Simulation summary

[HSE] Ag5Te2Cl (space group C2/m, No. 12): ρ_calc = 6.354 g cm⁻³, average distance from each atom to its closest neighbor = 2.753 angstrom, unit-cell edge length a = 7.153 angstrom, lattice parameter b = 7.297 angstrom, lattice constant c = 9.076 angstrom, lattice angle β of the conventional cell = 113.7 degrees